DFT results

## ZnTe [F-43m], interstitial Mn
HSE06 results
remark: the guest may have taken a host atom's site
shortest Mn–Zn separation, defect charge +1: 2.55 Å
shortest Mn–Zn separation, defect charge 0: 2.57 Å

## the aqueous cleavage of the Si-Si bond of SiH(OH)2-SiH3 (a cluster model of silicon) by HF2⁻ with NH4⁺, 3 further explicit waters, etchant at 1 mol/L, its parts already together, associative path
ωB97M-V/SMD//B3LYP-D4 results
remark: this method missed its lab check; the change with temperature is unreliable
ΔG‡(80 °C, largest rise from reactants or any earlier minimum): 69.2 kJ mol⁻¹
log₁₀(k$_{TST}$/s⁻¹) per bond (80 °C, [preassociated etchant] = 1 M): 2.6

## Cl/MgO(100) (single adatom, bare surface)
rev-vdW-DF2 results
remark: the same calculation in r2SCAN+rVV10 missed its lab check on barriers
E$_d$ (hopping, easiest direction): 0.202 eV

## *CH$_3$CH(CH$_3$)OH → *CH$_3$CH(CH$_2$)OH + *H on Ru(0001) predosed with fluorine to 11.8 atoms nm⁻², lateral cell area: 1.02 nm²
rev-vdW-DF2 results
remark: this method missed its lab check on clean surfaces' barriers; the barrier may be too high, as the path starts above the reactants' lowest state
transition-state energy relative to the adsorbed reactant: 1.44 eV
transition-state energy relative to that on the clean surface, both referenced to the gas phase: 0.20 eV